r²SCAN+rVV10 with dielectric-dependent hybrid r²SCAN band edges run on cubic InAs(100)/chalcopyrite CuInTe2(001) heterostructure, fit 2 (remark: not checked against measurements) finished: valence band offset ΔEv (positive if lower in CuInTe2) = -0.59 eV, conduction band offset ΔEc (positive if lower in CuInTe2) = -1.08 eV